Calculated properties

We ran rev-vdW-DF2 on CH2CH2I on Ir(111) at an initial Cp coverage of 1.9 nm⁻² (1.61 nm² cell) (remark: the layer has a lower arrangement that the search missed) and found that its d_min(C–Ir), adsorbate C to surface Ir is 2.13 Å, its d_min(I–Ir), adsorbate I to surface Ir is 2.66 Å, its max. C-H bond length (adsorbate) is 1.11 Å, its adsorbate C–C bond length is 1.50 Å and its d(C–I) in the adsorbate is 2.22 Å.